Calculated properties

Calculations on the V_{O}–V_{Al} center in theta-alumina (charge +1, spin 1, on the Al site with 4 O at a mean 1.77 Å and the O site with 3 Al at a mean 1.83 Å, about C1 symmetry, nucleus: O with 3 Al at 1.79 to 1.93 Å, 3.07 Å from the atom with the most spin) with DFT-HSE06 yield a ¹⁷O A_iso of -25.2 MHz, an anisotropic part b of the ¹⁷O hyperfine interaction (A∥ = a_iso + 2b) of -40.5 MHz, an oxygen-17 quadrupole coupling constant (QCC) of -6.93 MHz, a ηQ of 0.40, a local spin population from Voronoi analysis of 0.494 electrons and a local s-channel spin population (PAW-sphere projection) of 0.010 electrons.
With DFT-r2SCAN, we obtain for rock salt Ga0.75Sc0.25N with compensating vacancies on 2.08% of the cation sites and compensating vacancies on 2.08% of the N sites (no applied stress, one SQS realization with cell contents Ga35Sc12N47) (remark: the same calculation in HSE06 missed its lab check) a calculated band gap Eg (counting any defect levels) of 1.7 eV.
Calculations on the point defect Mn_{Ga} in α-gallium nitride (+2 charge state, spin-1, near-C_3v symmetry) with DFT-HSE06 yield a total spin-up minus spin-down population of the Ga atoms of 0.10 electrons, a total spin-up minus spin-down population of the Mn atoms of 2.26 electrons and a total spin-up minus spin-down population of the N atoms of -0.36 electrons.
With DFT (LDA), we obtain for the polar Pca2₁ phase of ZrO2 with 12.5 cat.% Al and 12.5 cat.% Nb (unstressed, a single quasi-random Zr24Al4Nb4O64 supercell, uniform P reversal in which polar and spacer layers trade places) (remark: not checked against measurements) an energy offset of the reversed-polarization state from the starting state, without dopant migration of 7.3 meV per formula unit and a switched charge density along c divided by two (Ps) of 44.8 μC/cm².
With DFT-r2SCAN, we obtain for the (112) antiphase boundary in aluminum nitride (space group F-43m) (translation state displaced in-plane from the ideal structure, arithmetic mean of two crystallographically distinct boundaries) an excess volume per unit fault area, ΔV/A of 0.212 Å.
Calculations on substitutional N at the O site with added H near the interface between amorphous Al2O3 and bixbyite In2O3(001) (site in bixbyite In2O3, depth 7.2 Å, origin at interface 1) with DFT-HSE06 (remark: one site in one model; includes a wider rearrangement of the stack; the passivant doesn't stay bonded at the defect; not checked against measurements) yield a binding energy Eb referenced to an isolated H atom, positive for a bound state, with the defect charge unchanged at +3 of 3.72 eV.
Calculations on the band of the Zn-S stretch of SH bonded to Zn (2 modes per cell) on zincblende ZnS(110) surface with one H2S adsorbed per surface Zn atom and 1/3 of the molecules dissociated to SH + H (cell area 1.2 nm²) with rev-vdW-DF2 yield a ⟨d⟩ of the stretching bonds of 2.300 Å.
With rev-vdW-DF2, we obtain for the surface reaction Pt(CH3)2(CO)2(ads) + H(ads) → Pt(CH3)(CO)2(ads) + CH4(ads) on Si-terminated PtSi(011) (lattice parameters b < a < c) a transition-state Pt–C bond length for the bond being broken of 2.34 Å, a length of the forming C-H bond in the transition state of 1.61 Å, a ν‡ (magnitude of the imaginary frequency, fixed slab) of 1094 cm^-1, a transition-state net Bader charge of the adsorbate of -0.72 e and a change in forward activation energy on including zero-point energy of -0.05 eV.
Calculations on ZrIr (space group Cmcm) (r2SCAN structure, axes a < c < b) with r2SCAN+SOC + Boltzmann transport with a constant mean free path (remark: the same calculation in r2SCAN missed its lab check; so anisotropic that a polycrystal's value can lie far from the mean) yield a Hall carrier density at 295 K from the absolute value of the average Hall coefficient of 1.16 ×10²² cm⁻³ and a 295 K Hall mobility per nm of MFP of 2.96 cm² V⁻¹ s⁻¹.
Calculations on an O atom (bonded to 1 In, 1 Ga and 1 Zn; 2.81 Å from the defect) at an O vacancy (charge 0; the missing O was bonded to 1 In and 2 Ga; nearest metals Ga at 1.6 Å, In at 1.7 Å, Ga at 2.5 Å, Zn at 3.0 Å and Ga at 3.5 Å) in low-density amorphous InGaZnO4 (5.53 g/cm³) with DFT-r2SCAN (remark: not checked against measurements; a learned potential made the glass; with the core hole its sign may differ) yield an O 1s binding energy shift in the initial-state approximation, relative to the O mean in the pristine film of -0.46 eV and an O 1s binding energy shift in the initial-state approximation, relative to the same atom without the defect of -0.16 eV.
With optB88-vdW//rev-vdW-DF2, we obtain for the cleavage of CH3 from Si(CH3)2(OC(CF3)(CHC(CF3)(O))) to form Si(CH3)(OC(CF3)(CHC(CF3)(O))) on Ru(0001) (reactant and both products adsorbed) (remark: the same calculation in rev-vdW-DF2 missed its lab check) an activation barrier relative to the adsorbed reactant of 0.35 eV.
With ωB97M-V//ωB97X-D3(BJ), we obtain for ion-pair dissociation of gaseous InF into In⁺ and F⁻ by electron impact (remark: not checked against measurements) a thermochemical reaction threshold ΔE(0 K) of 7.78 eV.
With r2SCAN + Landauer transport, we obtain for the Os(0001)/Cu(111) interface (hcp/fcc) (sequence from the lowest layer up, 13:16 near-coincidence of surface cells, strains within 1.2%, 14° rotation between one crystal's close-packed rows and the next's) (remark: this method missed its lab check; an idealized interface) a specific resistance (resistance × area) of 1.41 fΩ m², a 1 − T̄ for electrons incident from the lower Os (T̄ = mean transmission probability) of 68.2 %, a mean electron reflectivity seen from the upper Cu of 59.4 % and a G/A (Landauer) of 0.4530 ×10¹⁵ S/m².
With DFT (LDA), we obtain for Al-doped m-Hf0.5Zr0.5O2 (P21/c), 18.8 cat% Al, with 4.69% compensating O vacancies (no applied stress, one SQS realization with cell contents Hf13Zr13Al6O61) (remark: not checked against measurements) a pseudocubic lattice parameter, shortest axis of 4.993 Å, an intermediate pseudocubic lattice parameter of 5.082 Å and a largest pseudocubic lattice parameter of 5.149 Å.
With a mean-field microkinetic model on rev-vdW-DF2 (worse than guessing on published processes), we obtain for thermal atomic layer deposition of rhodium from Rh(cod)Cp and N2O on the Rh(111) surface (doses: 10 Pa for 2 s then 100 Pa for 10 s, with 5 s purges, cod: 1,5-cyclooctadiene) (remark: this model missed its lab check; the model has no sink for the precursor's carbon, so any that stays limits growth; no growth of Rh, with solid C favoured; that may be false, as this functional puts deposition too far uphill) a net Rh deposition per ALD cycle at 100 °C of 0.00 atoms/nm².
With r2SCAN+rVV10, we obtain for a free-standing (101) slab of polar orthorhombic (Pca21) Hf0.5Zr0.5O2 with 4 cation layers (P along c, Hf and Zr ordered on alternate planes, 1×2 in-plane supercell, transfer of 1 O²⁻ per 74 Å² from the negative side to the positive side) (remark: not checked against measurements; it may have no barrier to the lower form; only metastable) a ⟨d_bond⟩ in cation layer 1 from the P+ face of 2.083 Å, a ⟨d_bond⟩ in cation layer 2 from the P+ face of 2.135 Å, a ⟨d_bond⟩ in cation layer 3 from the P+ face of 2.128 Å and a ⟨d_bond⟩ in cation layer 4 from the P+ face of 2.060 Å.
With r2SCAN+SOC + Boltzmann transport with a constant mean free path, we obtain for Lu3Ni7B2 (space group P63/mmc) (after r2SCAN structural relaxation) (remark: the same calculation in r2SCAN missed its lab check) a 295 K ordinary Hall coeff. (low field, B along a, − for electrons, + for holes) of -3.61 ×10⁻¹⁰ m³/C, a low-field ordinary Hall coefficient RH at 295 K for B ∥ c of -0.212 ×10⁻¹⁰ m³/C and a low-field ordinary Hall constant at 295 K, averaged over field directions (positive if hole-like) of -2.48 ×10⁻¹⁰ m³/C.
Calculations on a single gas-phase pair of neutral N and Rb atoms (lowest electronic state found, interaction energy divided by the bare nuclear Coulomb repulsion) with scalar-relativistic r2SCAN (remark: not checked against measurements) yield a ratio of the interatomic potential to the unscreened nuclear Coulomb repulsion at 1.6 Å of 0.00113, a ratio of the interatomic potential to the unscreened nuclear Coulomb repulsion at 1.8 Å of 0.000579, a ratio of the interatomic potential to the unscreened nuclear Coulomb repulsion at 2 Å of -0.000121 and a ratio of the interatomic potential to the unscreened nuclear Coulomb repulsion at 2.2 Å of -0.000514.
Calculations on gaseous Zn(OEt) (name: ethoxozinc) with ωB97X-D3(BJ) yield a zero-point energy EZP of 1.891 eV.
With transition-state theory on optB88-vdW//r2SCAN+rVV10, we obtain for the reaction Ru(tmm)(CO)3 → Ru(tmm)(CO)2* + CO* (Ru(tmm)(CO)3 = tricarbonyl(trimethylenemethane)ruthenium) at a full inhibitor layer of ethanol (bound by EtOH → C2H5O* + ½ H2; 5.4 per nm²), less one molecule per cell, on bare Co(0001) (1.47 nm² cell, gas at 10 Pa) (remark: not checked against measurements; from a constrained structure, not a true saddle; the product can fall back, so it assumes a further step that takes 1 s; the reference layer relaxed to a lower form; the top may be a constrained point on the way into the layer; with estimated vibrations) a log10 of the net turnover frequency in s⁻¹ at 150 °C, neglecting competing reactions of -10.9, a log10 of the net turnover frequency in s⁻¹ at 250 °C, neglecting competing reactions of -11.7 and a log10 of the net turnover frequency in s⁻¹ at 350 °C, neglecting competing reactions of -12.3.
Calculations on the gas-phase reaction AlMe2Cl(OH2) → AlMe2Cl + H2O with a collision-limit estimate on CCSD(T)//PBE0-D3(BJ) (remark: not checked against measurements) yield a log10 of the upper-bound first-order rate constant (s⁻¹) in the high-pressure limit at 200 °C of 8.2, a log10 of the upper-bound first-order rate constant (s⁻¹) in the high-pressure limit at 300 °C of 9.7 and a log10 of the upper-bound first-order rate constant (s⁻¹) in the high-pressure limit at 400 °C of 10.6.
Calculations on an isolated pair of neutral Al and Sn atoms (lowest electronic state found, relative to the separate atoms) with scalar-relativistic r2SCAN (remark: not checked against measurements) yield a two-body interaction energy at 1.2 Å separation of 46.25 eV, a two-body interaction energy at 1.3 Å separation of 31.20 eV, a two-body interaction energy at 1.4 Å separation of 21.17 eV, a two-body interaction energy at 1.5 Å separation of 14.24 eV, a two-body interaction energy at 1.6 Å separation of 9.347 eV and a two-body interaction energy at 1.8 Å separation of 3.340 eV.
With r2SCAN+rVV10, we obtain for the short-circuited TiN(111)/Pca2_1-Hf0.5Zr0.5O2(001)/TiN(111) heterostructure with each electrode terminated by its Ti plane (8 cation planes thick, ordered alloy, rock-salt TiN strained to fit the film, abrupt single-domain model, polarization counted from cubic fluorite, polarized from bottom to top, with one O vacancy between cation planes 3 and 4 from the bottom, on a site that is fourfold in the bulk, one per 79 Å², neutral cell, planes counted from the interface that the polarization points away from) (remark: not checked against measurements; the film became distorted at an interface) a N(EF) in cation plane 7 of 0.061 per eV per cation and a N(EF) in cation plane 8 of 0.32 per eV per cation.
With ωB97M-V/SMD//B3LYP-D4 with no outer waters, we obtain for the aqueous species Ni(C3H6NO3)(H2O)4⁺ (octahedral, triplet, ligand bound by 1 amine N and 1 carboxyl O, protonated at alcohol O; ligand, in any protonation state: L-serinate) a Ni–O(carboxyl) Wiberg bond index of 0.20, a Ni–N(amine) Wiberg bond index of 0.23, a minimum Ni–water Wiberg bond order of 0.15 and a largest Ni–water Wiberg bond order of 0.17.